DFT results

2H-Ge, -2.4% biaxial (10-10) strain at constant perpendicular cell length by Tersoff (force field) => E(ε) − E(0) 16.54 meV per atom, mean in-plane stress (negative in compression) -5.147 GPa
tetragonal InGaN2 [P-4m2], -3% biaxial (001) strain at constant perpendicular cell length by SevenNet-0 (machine-learned potential) => E(ε) − E(0) 25.00 meV per atom, mean in-plane stress (negative in compression) -10.27 GPa
zinc-blende InSb [F-43m], +2% biaxial strain in the (111) plane by PBEsol => E(ε) − E(0) 6.527 meV per atom, mean in-plane stress (negative in compression) 1.648 GPa
InGa4AlP6 [R3], +1% biaxial strain in the (0001) plane by PBEsol => E(ε) − E(0) 2.312 meV per atom, mean in-plane stress (negative in compression) 1.764 GPa